First-principles data

[r²SCAN+U] orthorhombic BaNpO3 (Pnma): computed minimum direct band gap = 2.44 eV, computed E_g^SOC = 2.18 eV
[HSE06] Mg2Al3CrS8 (R-3m): computed minimum direct band gap = 3.24 eV